Calculated properties

With isotropic Eliashberg theory in r²SCAN, we obtain for Sc$_{2}$NbC$_{3}$ (Immm, No. 71) (spin-orbit: if heavy) a superconducting temperature by isotropic Eliashberg theory in r2SCAN, with any correction for spin-orbit coupling of 0.8 K.
With DFT (r2SCAN), we obtain for TiTaVC$_{3}$ (P3m1, No. 156) a magnetic moment of 0.00 μB per atom.